Formula  Symmetry  Theory  Lowest zone-center optical phonon frequency (negative if imaginary) [1/cm]
SnCo8  I4/mmm, No. 139  MACE-MPA-0 (machine-learned potential)  113.6
TiRhGe  P63/mmc  DFT-PBEsol  102.9
CaSbO4  P-1, No. 2  MACE-MPA-0 (machine-learned potential)  115.3
Cu2ZrSTe2  C2/m  DFT-PBEsol  39.08